Simulation summary

We ran ωB97M-V//r2SCAN+rVV10 on the reaction Zr* + 4 F* + HI(g) → Zr vacancy + ZrF3I(g) + HF(g) at a top Zr atom (originally bonded to 6 F) on ZrF4 (β polymorph), (100) surface (1.54 nm² surface cell) (remark: r2SCAN+rVV10 missed its lab check on which materials etch) and found that its energy of the overall reaction per atom removed is 3.84 eV.

We ran RPBE//r2SCAN+rVV10 on the etch reaction CuI(s) + 2 CO(g) → CuI(CO)2(g) of bulk solid CuI [F-43m] (remark: only r2SCAN+rVV10 has a lab check's verdict) and found that its energy of the overall reaction per atom removed is -0.65 eV.

When the reaction Zn* + 2 F* + PEt3(g) → Zn vacancy + ZnF2(PEt3)(g) at a top Zn atom (originally bonded to 4 F and 1 O) on F-terminated wurtzite ZnO(10-10) with 11.9 F/nm² (1.34 nm² surface cell) is calculated with RPBE//r2SCAN+rVV10 (remark: not checked against measurements; the surface is metastable, as it has a lower form), the energy of the overall reaction per atom removed is 0.58 eV.

When the reaction Al* + 3 HCl(g) + 2 CO(g) → Al vacancy holding 3 H + AlCl3(CO)2(g) at a top Al atom (originally bonded to 3 O) on clean a-Al2O3 (1.11 nm² surface cell) is calculated with r2SCAN+rVV10 (remark: not checked against measurements; one patch of a glass that a learned potential made), the energy of the overall reaction per atom removed is -3.08 eV.

When the etch reaction ZnF2(s) + HNMe2(g) → ZnF(NMe2)(g) + HF(g) of bulk ZnF2 [P42/mnm] is calculated with RPBE//r2SCAN+rVV10 (remark: only r2SCAN+rVV10 has a lab check's verdict), the energy of the overall reaction per atom removed is 1.89 eV.

When the reaction Mn* + 2 Cl* + 2 Hacac(g) → Mn vacancy + Mn(acac)2(g) + 2 HCl(g) at a top Mn atom (originally bonded to 5 Cl) on (10-14) MnCl2 (1.58 nm² surface cell) is calculated with HSE06-D3(BJ)//r2SCAN+rVV10 (remark: r2SCAN+rVV10 missed its lab check on which materials etch), the energy of the overall reaction per atom removed is 2.92 eV.

We ran HSE06-D3(BJ)//r2SCAN+rVV10 on the reaction In* + 3 iPrOH(g) → In vacancy holding 3 H + In(OiPr)3(g) at a top In atom (originally bonded to 5 O) on clean bixbyite In2O3(111) (1.78 nm² surface cell) (remark: r2SCAN+rVV10 missed its lab check on which materials etch) and found that its energy of the overall reaction per atom removed is 1.41 eV.

When the reaction La* + 3 F* + 3 HBr(g) → La vacancy + LaBr3(g) + 3 HF(g) at a top La atom (originally bonded to 9 F) on (0001) LaF3 (1.33 nm² surface cell) is calculated with RPBE//r2SCAN+rVV10 (remark: r2SCAN+rVV10 missed its lab check on which materials etch), the energy of the overall reaction per atom removed is 3.24 eV.